Calculated properties

CrC2 (space group P6/mmm), cell parameters taken from CrB2; RPBE; total magnetic moment per atom: 0.68 μ_B/atom
Sr2MnVO6 (space group P4/mmm), cell parameters taken from Ca2MnVO6; DFT-PBE; total magnetic moment per atom: 0.27 μ_B/atom
KTiSSe (space group Pmm2); DFT (LDA); total magnetic moment per atom: 0.22 μ_B/atom
VSTe (space group P-3m1); PBE+D3(BJ); total magnetic moment per atom: 0.21 μ_B/atom
HfV3O8 (space group Immm); DFT-PBEsol; total magnetic moment per atom: 0.25 μ_B/atom
PtPdVSi (space group Pmc21); DFT-PBE; total magnetic moment per atom: 0.33 μ_B/atom
NiPt3Pd2Au2 (space group Fmm2), +2.25% biaxial strain in the (010) plane; AM05; total magnetic moment per atom: 0.18 μ_B/atom
Co2Cu (space group I4/mmm); RPBE; total magnetic moment per atom: 1.08 μ_B/atom
Gd3Al5SnO14 (space group P321); PBE+U; total magnetic moment per atom: 0.91 μ_B/atom
CoPtNi6 (space group Pmm2); DFT-PBEsol; total magnetic moment per atom: 0.75 μ_B/atom
VCrS4 (space group P-6m2), cell parameters taken from MoCrS4; rVV10; total magnetic moment per atom: 0.14 μ_B/atom
GeMnO3 (space group R-3); DFT (LDA); total magnetic moment per atom: 0.60 μ_B/atom
Co2Pd2Mn (space group R3m); revTPSS; total magnetic moment per atom: 1.55 μ_B/atom
NiO (space group F-43m); DFT-r2SCAN; total magnetic moment per atom: 1.00 μ_B/atom
VOCl (space group Pmmn), (001) in-plane biaxial strain of -0.8%; DFT (LDA); total magnetic moment per atom: 0.67 μ_B/atom
MgCd2MnS4 (space group Pm), +3.6% shear deformation between [100] and [001]; DFT-PBEsol; total magnetic moment per atom: 0.62 μ_B/atom
AlFeP2S6, 2D sheet, uniaxial Δa/a0 = +1.2%, with a the shortest lattice vector; DFT-PBEsol; total magnetic moment per atom: 0.30 μ_B/atom
Pb2FeTaO6 (space group P4/mmm); DFT-PBE (remark: not the ground state); total magnetic moment per atom: 0.41 μ_B/atom
MnFe2Co (space group P2/m), (001) in-plane biaxial strain of -1%; DFT-PBE; total magnetic moment per atom: 1.97 μ_B/atom
WVS2Te2 (space group P3m1), (0001) in-plane biaxial strain of +1.5%; r2SCAN+rVV10; total magnetic moment per atom: 0.16 μ_B/atom
RuVO4 (space group Cmmm), on the lattice of RuNbO4; DFT-PBE; total magnetic moment per atom: 0.23 μ_B/atom
Na2Li2CrO4 (space group Cmcm); DFT-r2SCAN; total magnetic moment per atom: 0.22 μ_B/atom
Fe6CuSn4 (space group R-3m), pressure: 20 GPa; DFT (LDA); total magnetic moment per atom: 0.92 μ_B/atom
MnPt2CoB2 (space group Cm), +1.2% biaxial strain in the (001) plane; DFT-PBEsol; total magnetic moment per atom: 0.67 μ_B/atom